Q: What does r2SCAN meta-GGA give for ZnMn2O4 in I4_1/amd?
A: The calculated band gap is 1.2 eV.
Experimentally, ZnMn2O4 (I41/amd) has a band gap of 1.7 eV (spinel, p-type).